First-principles data

Q: What does PBEsol give for randomly placed Si atoms on Al sites in NiAl (Pm-3m) (11.8 per 100 lattice sites, or 24% of the Al sites)?
A: The shortest Si–Si distance is 2.85 angstrom, the shortest Si–Al distance is 2.74 angstrom, the shortest Si–Ni distance is 2.33 angstrom, the shortest Al–Al distance is 2.74 angstrom, the shortest Al–Ni distance is 2.41 angstrom and the shortest Ni–Ni distance is 2.57 angstrom.